Relaxed structures from a DFT study of the aqueous cleavage of the B-O bond of B(OH)2-OSi(OH)3 (a cluster model of borosilicate glass) by H2F3⁻; 3 further explicit waters

They can include metastable forms and fragments. Learned potentials proposed many of the starting structures.

The products' complex (1 B, 3 F, 13 H, 9 O and 1 Si atoms, charge -1, singlet), relaxed in B3LYP-D4 in a continuum of water:
27
pbc="F F F"
O -2.509 1.029 -0.626
Si -1.117 1.233 -1.462
O -1.496 1.759 -2.97
O -0.19 2.447 -0.893
O -0.277 -0.169 -1.515
B 2.456 -0.39 -1.055
O 2.368 -0.186 0.279
O 2.818 0.577 -1.941
F -0.616 0.116 2.866
F -2.424 -0.45 1.572
F 2.291 -1.633 -1.573
O 0.969 1.907 1.468
O -1.145 -2.222 0.037
O 1.02 -1.903 1.761
H -2.497 0.505 0.213
H -2.038 1.181 -3.527
H 0.219 2.306 0.004
H 1.933 -0.919 0.81
H 2.918 1.451 -1.534
H -1.488 -0.142 2.263
H -1.643 -2.977 -0.31
H 0.363 1.357 2.007
H 1.589 1.252 1.081
H -1.765 -1.717 0.614
H -0.609 -0.957 -1.017
H 0.324 -2.212 1.139
H 0.546 -1.244 2.309

The reactants' complex (1 B, 3 F, 13 H, 9 O and 1 Si atoms, charge -1, singlet), relaxed in B3LYP-D4 in a continuum of water:
27
pbc="F F F"
O -0.049 -2.222 0.252
Si -1.181 -1.236 0.9
O -1.7 -1.741 2.371
O -2.44 -1.132 -0.113
O -0.517 0.23 1.175
B -0.07 0.957 2.26
O 0.663 2.088 2.07
O -0.345 0.581 3.553
F 2.437 -1.372 0.665
F -1.238 2.239 -1.857
F -1.868 0.081 -2.358
O 1.117 2.398 -0.598
O 0.381 -1.395 -2.494
O 2.278 0.03 -1.232
H 0.893 -2.03 0.487
H -1.996 -2.652 2.51
H -2.284 -0.702 -0.997
H 0.839 2.263 1.112
H -0.871 -0.236 3.594
H -1.534 1.243 -2.091
H 1.581 3.19 -0.911
H 0.251 2.387 -1.074
H 1.589 -0.429 -1.792
H 0.216 -1.917 -1.683
H -0.428 -0.837 -2.569
H 1.887 0.913 -0.994
H 2.387 -0.699 -0.188

A reactant or product on its own (3 F, 8 H and 3 O atoms, charge -1, singlet), relaxed in B3LYP-D4 in a continuum of water:
14
pbc="F F F"
F -1.613 0.678 1.503
F 0.968 -1.978 0.498
O -1.253 -1.371 0.014
O 2.076 0.453 0.412
O -0.214 1.632 -0.213
F -0.992 0.198 -1.988
H 1.754 -0.483 0.44
H -0.115 -1.707 0.265
H -1.475 -0.649 0.684
H -1.199 -0.859 -0.855
H 0.702 1.273 0.001
H 2.741 0.475 -0.293
H -0.543 1.057 -1.055
H -0.836 1.281 0.588
